First-principles data

Within r2SCAN0, Y8Si6BPO28 in Cm (no spin) is found to have a calculated band gap of 7.05 eV.

Within HSE06, Ba3Zn3(TeO6)(PO4)2 in P321 is found to have a calculated band gap of 5.00 eV.